Calculated properties

At the LDA level, the (001) ordered YAs<sub>0.2</sub>Sb<sub>0.8</sub> surface (space group I4/mmm) (thickness t = 15.1 Å) shows an E<sub>vac</sub> − E<sub>F</sub> of 4.5 eV.

At the HSE06 level, a slab cut parallel to the (100) plane of CoZnSn (around 10 Å in thickness, indices relative to the ordered structure's axes) (remark: doubtful: a missing or small moment may come from starting with too little spin, or none) shows an E<sub>vac</sub> − E<sub>F</sub> of 4.5 eV.

At the HISS level, the (001) PdSbF<sub>6</sub> surface (space group Fm-3m) (thickness t = 12.5 Å) shows an E<sub>vac</sub> − E<sub>F</sub> of 6.3 eV.

According to LDA, the (11-20) NbV<sub>2</sub>C<sub>2</sub> surface (space group R-3m) (thickness t = 10.5 Å) has an E<sub>vac</sub> − E<sub>F</sub> of 3.6 eV.

According to HSE06, the (010) Ni<sub>2</sub>GaS<sub>3</sub> surface (space group Cc) (thickness t = 5.4 Å) has an E<sub>vac</sub> − E<sub>F</sub> of 5.7 eV.

According to PBEsol, the (110) Mn<sub>4</sub>FePtNi<sub>4</sub> surface (space group P4mm) (thickness t = 4.1 Å) has an E<sub>vac</sub> − E<sub>F</sub> of 4.7 eV.

According to rVV10, a nanosheet of GeSeTe (space group Pmm2) (1 ML) (remark: doubtful) has an E<sub>vac</sub> − E<sub>F</sub> of 4.8 eV.

At the r2SCAN+SOC level, the (100) Zr<sub>2</sub>Pt<sub>2</sub>Ga surface (space group C2/c) (thickness t = 13.3 Å) shows an E<sub>vac</sub> − E<sub>F</sub> of 3.9 eV.

At the LDA level, the (010) Sn<sub>5</sub>BiSe<sub>6</sub> surface (space group C2/m) (thickness t = 6.2 Å) (remark: doubtful) shows an E<sub>vac</sub> − E<sub>F</sub> of 4.4 eV.

At the PBEsol level, the (010) Mg<sub>2</sub>La<sub>3</sub>Pt<sub>2</sub>AuIn surface (space group Amm2) (thickness t = 6.6 Å) shows an E<sub>vac</sub> − E<sub>F</sub> of 2.9 eV.

According to vdW-DF3-opt2, the (10-10) Sc<sub>6</sub>FeSe<sub>2</sub> surface (space group P-62m) (thickness t = 6.3 Å) has an E<sub>vac</sub> − E<sub>F</sub> of 3.4 eV.

At the r2SCAN+SOC level, the (100) Nb<sub>6</sub>WRh surface (space group I4/mmm) (thickness t = 4.6 Å) shows an E<sub>vac</sub> − E<sub>F</sub> of 4.3 eV.

According to PBEsol, the (001) TiVO<sub>4</sub> surface (space group C2/m) (thickness t = 6.2 Å) has an E<sub>vac</sub> − E<sub>F</sub> of 5.4 eV.

According to LDA, the (100) CaCu<sub>2</sub>Al<sub>2</sub> surface (space group I4/mmm) (thickness t = 4.1 Å) has an E<sub>vac</sub> − E<sub>F</sub> of 3.3 eV.

At the PBEsol level, the (101) surface of La2PdGa10 (space group I4/mmm) (8.6 Å film) shows an E<sub>vac</sub> − E<sub>F</sub> of 4.2 eV.

According to PBEsol, the (110) Ir<sub>4</sub>Ni<sub>5</sub> surface (space group I4/mmm) (thickness t = 5.5 Å) has an E<sub>vac</sub> − E<sub>F</sub> of 5.3 eV.